## gas-phase reaction CuF → Cu + F
a collision-limit estimate on CCSD(T)//PBE0-D3(BJ) results
remark: not checked against measurements; a large T1 diagnostic; the program warned about an electronic state
log10 k∞ (s⁻¹), upper bound, 200 °C: -29.9
log10 k∞ (s⁻¹), upper bound, 300 °C: -22.1
log10 k∞ (s⁻¹), upper bound, 400 °C: -16.5

## gas-phase reaction TaF5(AsH3) → TaF5 + AsH3
a collision-limit estimate on ωB97M-V//PBE0-D3(BJ) results
remark: not checked against measurements
log10 k∞ (s⁻¹), upper bound, 200 °C: 12.4

## the gas-phase reaction Hf(OMe)3(SMe) → Hf(OMe)3 + SMe
a collision-limit estimate on ωB97M(2)//PBE0-D3(BJ) results
remark: not checked against measurements
log10 k∞ (s⁻¹), upper bound, 200 °C: -21.9
log10 k∞ (s⁻¹), upper bound, 300 °C: -14.7
log10 k∞ (s⁻¹), upper bound, 400 °C: -9.6

## the gas-phase reaction Ru(CO)4(NCMe) → Ru(CO)4 + MeCN, NCMe: acetonitrile
a collision-limit estimate on r2SCAN-D4//PBE0-D3(BJ) results
remark: not checked against measurements
log10 k∞ (s⁻¹), upper bound, 200 °C: 8.3
log10 k∞ (s⁻¹), upper bound, 300 °C: 10.0
log10 k∞ (s⁻¹), upper bound, 400 °C: 11.2

## the gas-phase reaction Sn(allyl)Me3 → SnMe3 + allyl
a collision-limit estimate on CCSD(T)//PBE0-D3(BJ) results
remark: not checked against measurements; the program warned about an electronic state
log10 k∞ (s⁻¹), upper bound, 400 °C: 0.4

## gas-phase reaction Sc(OAc)3 → Sc(OAc)2 + OAc
a collision-limit estimate on r2SCAN-D4//PBE0-D3(BJ) results
remark: not checked against measurements
log10 k∞ (s⁻¹), upper bound, 200 °C: -38.3
log10 k∞ (s⁻¹), upper bound, 300 °C: -28.2
log10 k∞ (s⁻¹), upper bound, 400 °C: -21.0

## gas-phase reaction LaCp2(CF3) → LaCp2 + CF3
a collision-limit estimate on CCSD(T)//PBE0-D3(BJ) results
remark: not checked against measurements; a large T1 diagnostic
log10 k∞ (s⁻¹), upper bound, 200 °C: -19.1
log10 k∞ (s⁻¹), upper bound, 300 °C: -12.4
log10 k∞ (s⁻¹), upper bound, 400 °C: -7.7

## the gas-phase reaction [Zn(Me-amd)2]2 → 2 Zn(Me-amd)2, Me-amd: N,N'-dimethylacetamidinato
a collision-limit estimate on ωB97M-V//PBE0-D3(BJ) results
remark: not checked against measurements
log10 k∞ (s⁻¹), upper bound, 200 °C: 5.5
log10 k∞ (s⁻¹), upper bound, 300 °C: 8.1
log10 k∞ (s⁻¹), upper bound, 400 °C: 9.9